{"compound": "MoNiP", "space_group": "No. 189", "system": "r2SCAN structure", "method": "r²SCAN + SOC + Boltzmann transport with a constant mean free path", "remark": "not checked against measurements", "transverse orbital magnetoresistance Δρ/ρ at Bλ = 100 T nm (averaged over three axes) [%]": 0.83, "transverse orbital magnetoresistance Δρ/ρ at Bλ = 1000 T nm (averaged over three axes) [%]": 23, "three-axis-averaged longitudinal orbital magnetoresistance at Bλ = 100 T·nm [%]": 0.26, "three-axis-averaged longitudinal orbital magnetoresistance at Bλ = 1000 T·nm [%]": 5.4}
{"compound": "LuRuB2", "space_group": "Pnma", "system": "r2SCAN structure, axes b < a < c", "method": "LAK + Boltzmann transport with a constant mean free path", "remark": "not checked against measurements", "transverse orbital magnetoresistance Δρ/ρ at Bλ = 100 T nm (averaged over three axes) [%]": 2.2, "transverse orbital magnetoresistance Δρ/ρ at Bλ = 1000 T nm (averaged over three axes) [%]": 61, "three-axis-averaged longitudinal orbital magnetoresistance at Bλ = 100 T·nm [%]": 1.1, "three-axis-averaged longitudinal orbital magnetoresistance at Bλ = 1000 T·nm [%]": 18}
{"compound": "CuP2Y", "space_group": "No. 129", "system": "r2SCAN structure", "method": "r²SCAN + SOC + Boltzmann transport with a constant mean free path", "remark": "not checked against measurements", "transverse orbital magnetoresistance Δρ/ρ at Bλ = 100 T nm (averaged over three axes) [%]": 1.1, "transverse orbital magnetoresistance Δρ/ρ at Bλ = 1000 T nm (averaged over three axes) [%]": 40, "three-axis-averaged longitudinal orbital magnetoresistance at Bλ = 100 T·nm [%]": 0.12, "three-axis-averaged longitudinal orbital magnetoresistance at Bλ = 1000 T·nm [%]": 1.6}
{"compound": "PdSiTi", "space_group": "No. 62", "system": "r2SCAN structure, axes b < a < c", "method": "PBEsol + Boltzmann transport with a constant mean free path", "remark": "not checked against measurements", "transverse orbital magnetoresistance Δρ/ρ at Bλ = 100 T nm (averaged over three axes) [%]": 4.0, "transverse orbital magnetoresistance Δρ/ρ at Bλ = 1000 T nm (averaged over three axes) [%]": 140, "three-axis-averaged longitudinal orbital magnetoresistance at Bλ = 100 T·nm [%]": 0.89, "three-axis-averaged longitudinal orbital magnetoresistance at Bλ = 1000 T·nm [%]": 16}
{"compound": "Ga2NiY", "space_group": "No. 63", "system": "r2SCAN structure, axes a < c < b", "method": "r²SCAN + SOC + Boltzmann transport with a constant mean free path", "remark": "not checked against measurements", "transverse orbital magnetoresistance Δρ/ρ at Bλ = 100 T nm (averaged over three axes) [%]": 1.3, "transverse orbital magnetoresistance Δρ/ρ at Bλ = 1000 T nm (averaged over three axes) [%]": 30, "three-axis-averaged longitudinal orbital magnetoresistance at Bλ = 100 T·nm [%]": 0.24, "three-axis-averaged longitudinal orbital magnetoresistance at Bλ = 1000 T·nm [%]": 6.4}
{"compound": "Pd2In", "space_group": "Pnma", "system": "r2SCAN structure, axes b < a < c", "method": "LAK + Boltzmann transport with a constant mean free path", "remark": "not checked against measurements", "transverse orbital magnetoresistance Δρ/ρ at Bλ = 100 T nm (averaged over three axes) [%]": 3.1, "transverse orbital magnetoresistance Δρ/ρ at Bλ = 1000 T nm (averaged over three axes) [%]": 56, "three-axis-averaged longitudinal orbital magnetoresistance at Bλ = 100 T·nm [%]": 2.3, "three-axis-averaged longitudinal orbital magnetoresistance at Bλ = 1000 T·nm [%]": 36}
{"compound": "BaGe3Mg4", "space_group": "No. 123", "system": "r2SCAN structure", "method": "LAK + Boltzmann transport with a constant mean free path", "remark": "not checked against measurements; its Fermi surface is small, so slight doping could change this greatly", "transverse orbital magnetoresistance Δρ/ρ at Bλ = 100 T nm (averaged over three axes) [%]": 5.9, "transverse orbital magnetoresistance Δρ/ρ at Bλ = 1000 T nm (averaged over three axes) [%]": 200, "three-axis-averaged longitudinal orbital magnetoresistance at Bλ = 100 T·nm [%]": 0.23, "three-axis-averaged longitudinal orbital magnetoresistance at Bλ = 1000 T·nm [%]": 1.4}
{"compound": "PPd5Zn", "space_group": "No. 123", "system": "r2SCAN structure", "method": "PBEsol + Boltzmann transport with a constant mean free path", "remark": "not checked against measurements", "transverse orbital magnetoresistance Δρ/ρ at Bλ = 100 T nm (averaged over three axes) [%]": 1.2, "transverse orbital magnetoresistance Δρ/ρ at Bλ = 1000 T nm (averaged over three axes) [%]": 35, "three-axis-averaged longitudinal orbital magnetoresistance at Bλ = 100 T·nm [%]": 0.40, "three-axis-averaged longitudinal orbital magnetoresistance at Bλ = 1000 T·nm [%]": 11}
{"compound": "RhSiTa", "space_group": "No. 62", "system": "r2SCAN structure, axes b < a < c", "method": "r²SCAN + SOC + Boltzmann transport with a constant mean free path", "remark": "not checked against measurements", "transverse orbital magnetoresistance Δρ/ρ at Bλ = 100 T nm (averaged over three axes) [%]": 2.7, "transverse orbital magnetoresistance Δρ/ρ at Bλ = 1000 T nm (averaged over three axes) [%]": 100, "three-axis-averaged longitudinal orbital magnetoresistance at Bλ = 100 T·nm [%]": 0.97, "three-axis-averaged longitudinal orbital magnetoresistance at Bλ = 1000 T·nm [%]": 23}
{"compound": "Heusler Ni2ScSn", "system": "r2SCAN structure", "method": "HSE06 + Boltzmann transport with a constant mean free path", "remark": "not checked against measurements", "transverse orbital magnetoresistance Δρ/ρ at Bλ = 100 T nm (averaged over three axes) [%]": 0.91, "transverse orbital magnetoresistance Δρ/ρ at Bλ = 1000 T nm (averaged over three axes) [%]": 29, "three-axis-averaged longitudinal orbital magnetoresistance at Bλ = 100 T·nm [%]": 0.62, "three-axis-averaged longitudinal orbital magnetoresistance at Bλ = 1000 T·nm [%]": 19}
{"compound": "Ir2ZnB2", "space_group": "I4/mmm", "system": "r2SCAN structure", "method": "r²SCAN + SOC + Boltzmann transport with a constant mean free path", "remark": "not checked against measurements", "transverse orbital magnetoresistance Δρ/ρ at Bλ = 100 T nm (averaged over three axes) [%]": 3.5, "transverse orbital magnetoresistance Δρ/ρ at Bλ = 1000 T nm (averaged over three axes) [%]": 110, "three-axis-averaged longitudinal orbital magnetoresistance at Bλ = 100 T·nm [%]": 1.5, "three-axis-averaged longitudinal orbital magnetoresistance at Bλ = 1000 T·nm [%]": 20}
{"compound": "YZnGe", "space_group": "P63/mmc", "system": "r2SCAN structure", "method": "r²SCAN + Boltzmann transport with a constant mean free path", "remark": "not checked against measurements", "transverse orbital magnetoresistance Δρ/ρ at Bλ = 100 T nm (averaged over three axes) [%]": 1.5, "transverse orbital magnetoresistance Δρ/ρ at Bλ = 1000 T nm (averaged over three axes) [%]": 43, "three-axis-averaged longitudinal orbital magnetoresistance at Bλ = 100 T·nm [%]": 0.23, "three-axis-averaged longitudinal orbital magnetoresistance at Bλ = 1000 T·nm [%]": 3.8}